Calculations on FeF3 (Fd-3m) with r2SCAN+U yield a minimum matching area on Ni(111) within 2% lattice mismatch of 47 Å².